ScSiSe3 [No. 148], temperature: 300, mass of: Sc, mass: 209.0 | Boltzmann equation in r²SCAN+rVV10, with Sc's mass set to 209 | off-diagonal share of the phonon thermal conductivity at room temperature from r2SCAN Boltzmann transport with one atomic species assigned a different mass: 1.60 % | four-phonon scattering fraction for heat-carrying modes at room temperature from the Boltzmann transport equation with r2SCAN and an altered atomic mass for one element: 5.7 % | κ-weighted median phonon MFP at room temperature with mass substitution on one element (Boltzmann transport, r2SCAN meta-GGA): 110.8 nm | κ_L along a at room temperature (BTE, r2SCAN, one element's mass modified): 7.85 W/m·K | κ_L along b at room temperature (r2SCAN, phonon BTE, modified mass for one element): 7.85 W/m·K | c-axis lattice thermal conductivity at room temperature from the Boltzmann transport equation in r2SCAN with the atomic mass of one element altered: 1.55 W/m·K
PbGa4S4 [Pa-3], (111) surface | r²SCAN | ionization potential: 5.99 eV